1. ε-Bi2O3: r2SCAN shifted to the HSE06 gap na(589 nm) 2.26, n (E ∥ b, λ = 589 nm) 2.40, index of refraction along c at a wavelength of 589 nm 2.36; vs experiment: Bi2O3 (cubic): refractive index 2.42 (at 589 nm); Bi2O3 (α (bismite), P21/c): refractive index 2.42 (at 589 nm)
2. BaYb2Si3O10 (space group P21/m): r2SCAN shifted to the HSE06 gap n (E ∥ b, λ = 589 nm) 1.65, refractive index at 589 nm nearly normal to the bc plane 1.66, refractive index at 589 nm at 8° to the c axis 1.68
3. triclinic C20H20CoN6O10 (space group P-1): r2SCAN+rVV10 shifted to the HSE06 gap n(589 nm) at 29° from the b axis 1.59, n (λ = 589 nm, E at 43° to a) 1.83, refractive index at 589 nm at 40° to the c axis 2.06
4. monoclinic K3LaPu2S6 (space group C2/m): r2SCAN+rVV10 shifted to the HSE06 gap refractive index (589 nm, nearly ⊥ ab plane) 2.06, n (λ = 589 nm, E at 5° to a) 2.29, n (E ∥ b, λ = 589 nm) 2.32
5. trigonal NdScNpO6 (space group P-31c): r2SCAN shifted to the HSE06 gap real part of the refractive index at 589 nm with the electric field perpendicular to c 2.13, index of refraction along c at a wavelength of 589 nm 1.98
6. PmTmCl3 (space group C2/m): r2SCAN+rVV10 shifted to the HSE06 gap n (λ = 589 nm, E at 15° to a) 1.53, n (E ∥ b, λ = 589 nm) 3.27, refractive index at 589 nm at 42° to the c axis 2.80
7. trigonal K3LiPu2O9 (space group P-3m1): r2SCAN shifted to the HSE06 gap real part of the refractive index at 589 nm with the electric field perpendicular to c 2.40, index of refraction along c at a wavelength of 589 nm 2.46
8. tetragonal SmTb(PO4)2 (space group I-4m2): r2SCAN shifted to the HSE06 gap real part of the refractive index at 589 nm with the electric field perpendicular to c 1.73, index of refraction along c at a wavelength of 589 nm 1.80
9. orthorhombic ScInTe3 (space group Cmc2_1): r2SCAN+rVV10 shifted to the HSE06 gap na(589 nm) 3.96, n (E ∥ b, λ = 589 nm) 3.44, index of refraction along c at a wavelength of 589 nm 4.18
10. triclinic Y3CuO6 (space group P-1): r2SCAN shifted to the HSE06 gap n (λ = 589 nm, E at 36° to a) 1.98, refractive index at 589 nm at 29° to the c axis 2.44, n(589 nm) at 18° from the b axis 2.57
11. orthorhombic LaOS (space group Cmce): r2SCAN shifted to the HSE06 gap na(589 nm) 2.19, n (E ∥ b, λ = 589 nm) 2.43, index of refraction along c at a wavelength of 589 nm 2.43
12. tetragonal RbTbTe4 (space group P4/nbm): r2SCAN+rVV10 shifted to the HSE06 gap real part of the refractive index at 589 nm with the electric field perpendicular to c 4.64, index of refraction along c at a wavelength of 589 nm 2.59
13. ZrPO4 (space group Cm): r2SCAN shifted to the HSE06 gap n (E ∥ b, λ = 589 nm) 1.81, refractive index (589 nm, nearly ⊥ ab plane) 1.88, n (λ = 589 nm, E at 9° to a) 1.97
14. rhombohedral RbK2Au3Sb2 (space group R-3m): r2SCAN shifted to the HSE06 gap with spin–orbit coupling real part of the refractive index at 589 nm with the electric field perpendicular to c 4.23, index of refraction along c at a wavelength of 589 nm 4.73
15. trigonal BaPdNpO6 (space group P-31c): r2SCAN shifted to the HSE06 gap real part of the refractive index at 589 nm with the electric field perpendicular to c 2.39, index of refraction along c at a wavelength of 589 nm 2.14
16. triclinic C13H10CdCl2N6 (space group P-1): r2SCAN+rVV10 shifted to the HSE06 gap refractive index at 589 nm at 49° to the c axis 1.59, n(589 nm) at 32° from the b axis 2.01, refractive index at 589 nm at 47° to the c axis 2.05